An In atom (bonded to 5 O; to 6 O without the defect; 2.55 Å from the defect) at an O vacancy (charge +2; the missing O was bonded to 2 In and 1 Ga; nearest metals In at 2.6 Å, In at 2.6 Å, Zn at 2.8 Å, In at 2.9 Å and Ga at 3.1 Å) in amorphous InGaZnO4 cooled from the melt at 270 K/ps was studied in DFT-r2SCAN (remark: not checked against measurements; a learned potential made the glass; without the cell's charged background, about 0.2 eV higher per unit of positive charge; with the core hole its sign may differ), where its initial-state In 1s binding-energy shift (relative to its element's mean in the defect-free film) equals 0.41 eV and its initial-state In 1s binding-energy shift (relative to the same atom without the defect) equals 0.25 eV. the reaction SiO* → O* + Si* on Mo(321) was studied in optB88-vdW//rev-vdW-DF2 (remark: not checked against measurements), where its reaction energy (each species adsorbed separately) equals -0.43 eV. one Cd atom on free-standing pristine monolayer 1H-MoSe2 was studied in rev-vdW-DF2 on r2SCAN+rVV10 geometries (remark: the same calculation in r2SCAN+rVV10 missed its lab check), where its binding energy (at its deepest site, against the free atom, positive if bound) equals 0.17 eV and its energy relative to the free atom (at the transition state for passing through) equals 5.32 eV. one sodium atom on a free-standing graphene sheet with a single carbon vacancy (as adsorbed) was studied in r2SCAN+rVV10 (remark: this method missed its lab check), where its distance from the sheet's mid-plane equals 2.16 Å. Within transition-state theory on optB88-vdW//r2SCAN+rVV10 (no better than guessing on published processes), the initial uptake of HfCl4 after the inhibitor 3-hexyne (100 Pa; a full layer wherever it stays) on bare Cu(111) versus amorphous Ta2O5 with 4.7 OH per nm² (precursor at 10 Pa) (remark: r2SCAN+rVV10 missed its lab check on sticking probabilities; first steps on ideal surfaces, not a film's selectivity; one patch of a glass that a learned potential made; the limits are for a further step that takes 1 s or no time; the slab has a lower form; this approach missed its lab check on selectivity; uptake on Cu(111) is rough; uptake on Ta2O5 may be too high) is found to have a lower limit of log10 of the uptake rate on Cu(111) over that on Ta2O5 (150 °C) of -8.1, a lower limit of log10 of the uptake rate on Cu(111) over that on Ta2O5 (250 °C) of -9.6, a lower limit of log10 of the uptake rate on Cu(111) over that on Ta2O5 (350 °C) of -10.6, a upper limit of log10 of the uptake rate on Cu(111) over that on Ta2O5 (150 °C) of 0.0, a upper limit of log10 of the uptake rate on Cu(111) over that on Ta2O5 (250 °C) of 0.0 and a upper limit of log10 of the uptake rate on Cu(111) over that on Ta2O5 (350 °C) of 0.0. Within optB88-vdW//r2SCAN+rVV10, the reaction O-H* + MoO2Br2 → O-MoO2Br* + HBr at a full inhibitor layer of aniline (bound by aniline + OH* → C6H6N* + H2O; 4.5 per nm²), less one molecule per cell, on amorphous Al2O3 with 7.2 OH per nm² (1.11 nm² cell) (remark: not checked against measurements; from a constrained structure, not a true saddle; one patch of a glass that a learned potential made; the products lie above the transition state; the slab has a lower form) is found to have a transition-state energy (relative to the separated reactants) of 0.37 eV and a shift of the transition-state energy by the inhibitor (inhibited less uninhibited surface, each at its best site) of 1.32 eV. Within scalar-relativistic r2SCAN, a neutral Ar atom interacting with a neutral Sb atom in vacuum (minimum-energy electronic state among those found) is found to have a highest occupied orbital energy (2 Å apart) of -3.76 eV, a highest occupied orbital energy (2.2 Å apart) of -3.89 eV, a highest occupied orbital energy (2.4 Å apart) of -4.01 eV, a highest occupied orbital energy (2.6 Å apart) of -4.43 eV, a highest occupied orbital energy (2.8 Å apart) of -4.88 eV and a highest occupied orbital energy (3 Å apart) of -5.21 eV. L10 ZnPt was studied in r2SCAN + Boltzmann transport with electron-phonon scattering (remark: this method missed its lab check on Hall coefficients for a constant mean free path), where its ordinary weak-field Hall coefficient at 295 K (negative if electron-like) (field along a) equals 0.015 ×10⁻¹⁰ m³/C, its ordinary weak-field Hall coefficient at 295 K (negative if electron-like) (field along c) equals 1.98 ×10⁻¹⁰ m³/C, its ordinary weak-field Hall coefficient at 295 K (negative if electron-like) (averaged over directions) equals 0.669 ×10⁻¹⁰ m³/C and its phonon-limited Hall mobility at 295 K (from the means over directions) equals 22 cm²/(V s).